Simulation summary

formula & space group & case & theory & G$_{VRH}$ [GPa] & polycrystalline Young's modulus (Hill) [GPa] & elastic constant C$_{11}$ [GPa] & elastic constant C$_{12}$ [GPa] & elastic constant C$_{44}$ [GPa] & VRH Poisson's ratio \\
\hline
RuGe & Pm$\bar{3}$m & cell parameters taken from RuSi & MACE-MPA-0 (machine-learned potential) & 141.7 & 377.8 & 624.2 & 252.4 & 118.1 & 0.333 \\